Simulation summary

| crystal | symmetry | theory | remark | E$_{mix}$ (ref. InSn and InPb, both I41/amd) [meV atom⁻¹] |
|---|---|---|---|---|
| In$_{2}$SnPb | F222 | PBEsol+D3(BJ) | doubtful: it includes the strain energy of another functional's geometry | 5.399 |